Computed values

crystal; space group; functional; result
C15H13Br2CoN5S; P-1; r²SCAN+rVV10; cell volume per atom 12.3 Å^3/atom
ZnOs2O6; P42/mnm; r²SCAN; net spin moment 0.00 μ_B/atom